Simulation summary

bilayer with LaOBr on top of BiITe
functional: r²SCAN+rVV10
E$_{bind}$: 10.1 meV Å⁻²
interlayer spacing: 3.63 angstrom
potential step due to the interface dipole: -0.0633 eV

bilayer with HfSe$_{2}$ on top of WTe$_{2}$
functional: r²SCAN+rVV10
remark: unreliable, as it has next to no gap
E$_{bind}$: 15.8 meV Å⁻²
interlayer spacing: 3.66 angstrom
potential step due to the interface dipole: 0.145 eV